Computed values

r²SCAN ΔSCF on r²SCAN+rVV10 geometries predicts that a Cl atom (bonded to Al, and to Al of the surface) of intact adsorbed AlMe2Cl on bare, unpassivated amorphous Al2O3 (adsorbate coverage of 0.90 per nm²) (remark: not checked against measurements; one small patch, and a learned potential made the glass; at best metastable, as a reacted form is lower) has a core-level Cl 2p3/2 binding-energy shift (relative to Cl bonded to Al in gaseous AlMe2Cl) of 0.10 eV, an initial-state part of the Cl 2p3/2 shift (relative to Cl bonded to Al in gaseous AlMe2Cl) of 1.01 eV and a final-state (screening) part of the Cl 2p3/2 shift (relative to Cl bonded to Al in gaseous AlMe2Cl) of -0.91 eV.

PBEsol ΔSCF on r²SCAN+rVV10 geometries gives a Cl atom (bonded to Hf, and to 2 Hf of the surface) of intact adsorbed HfCl4 on bare monoclinic HfO2(-111) (coverage 0.76 per nm²) (remark: not checked against measurements; partly dissociated, with a bond stretched by over 18%) a core-level Cl 2p3/2 binding-energy shift (relative to Cl bonded to Hf in gaseous HfCl4) of -2.30 eV.

HSE06 ΔSCF on r²SCAN+rVV10 geometries gives a Cl atom (bonded to Hf; one of 4 alike) of intact adsorbed HfCl4 on a-SiO2 (4.1 F/nm²) (adsorbate coverage of 0.69 per nm²) (remark: not checked against measurements; one small patch, and a learned potential made the glass; the surface is metastable, as it has a lower form) a core-level Cl 2p3/2 binding-energy shift (relative to Cl bonded to Hf in gaseous HfCl4) of -0.75 eV.

PBEsol ΔSCF on r²SCAN+rVV10 geometries gives a Cl atom (in ClHSi; bonded to Si, and to Ru of the surface) of reacted SiH2Cl2 (split into ClHSi (on O and Ru), H (on Ru) and Cl (on Ru)) on (2×2)-O_hcp/Ru(0001) at θ_O = 0.25 (adsorbate coverage of 0.99 per nm²) (remark: not checked against measurements; other products may be lower) a core-level Cl 2p3/2 binding-energy shift (relative to Cl bonded to Si in gaseous SiH2Cl2, after adding the adsorbate-free surface's work function) of -2.27 eV.

RPBE ΔSCF on r²SCAN+rVV10 geometries predicts that a Cl atom (bonded to Si, and to Mo of the surface; one of 2 alike) of intact adsorbed Si(nPr)Cl3 on bare Mo(110) (coverage 0.89 per nm²) (remark: not checked against measurements; at best metastable, as a reacted form is lower) has a core-level Cl 2p3/2 binding-energy shift (relative to Cl bonded to Si in gaseous Si(nPr)Cl3, after adding the adsorbate-free surface's work function) of -1.04 eV.